Simulation summary

[TPSS] B4NP2As (P3m1), at 2.5 GPa: cell volume per atom = 11 Å^3/atom